crystal & case & theory & remark & result \\
\hline
reaction WCl5* → WCl4* + Cl* on Si-terminated tetragonal WSi2(112) precovered with 4.8 CH3 per nm² & 1.24 nm² cell & optB88-vdW//rev-vdW-DF2 & the same calculation in rev-vdW-DF2 missed its lab check on clean surfaces' barriers; the surface itself rearranges; the layer rearranges into a higher form than its reference, and a lower one may exist; getting through the layer probably has a higher barrier; it binds differently on the clean surface & transition-state destabilisation relative to the clean surface, both energies referenced to the gas (positive = less stable) 2.72 eV \\
an O vacancy with added H near the interface of Al2O3 on GaN(0001) & 4.8 Å into the amorphous Al2O3 from interface 1, the Ga face, (0001), of GaN against Al2O3 & HSE06 hybrid DFT & one site in one model & net spin magnetic moment in charge state +1 0.00 Bohr magnetons; shortest bond length of the H atom, to Al, charge state +1 1.655 Å; partial charge of the hydrogen atom from intrinsic atomic orbitals, charge state +1 -0.28 e \\
Zr diffusion along the (10-11)[1-210] symmetric tilt grain boundary in hcp Ru & - & RPBE & the same calculation in r2SCAN missed its lab check & segregation energy from the energetically most favorable site in bulk ruthenium (negative if exothermic) -0.55 eV \\
fluorinated (-111) facet of m-HfO2 (θ_F = 18.3 nm⁻²) & surface Hf atom (bonded to 3 O, 4 F and H; 2.2 Å below the adsorbate-free surface's top heavy atom) beside intact adsorbed SiH3(NiPr2), coverage 0.76 per nm² & HSE06 ΔSCF on r2SCAN+rVV10 geometries & its lab check passed, but had no case like this; the surface is metastable, as it has a lower form; its calibration, in a metal, may not carry over; a bond of the surface opens; less sure, as electrons probably drifted into a level that the hole pulls down; less sure for a transition metal in a compound & Hf 4f7/2 BE (vs. E_vac of the adsorbate-free surface, one-point calibration to experiment) 24.56 eV \\